DFT results

Crystal & Space group & Case & Method & Substitutional energy [eV] \\
\hline
Pd3 S8 & R$\bar{3}$, rhombohedral & nitrogen-on-sulfur substitution (4-fold site), 1 in 24 & r²SCAN & 1.6 \\
Zr2Pd4ZnAl & P-3m1 & Fe substituting for Pd (next to 4 Pd, 3 Zn and 4 Zr), 1 in 16 & MACE-MPA-0 (machine-learned potential) & 1.5 \\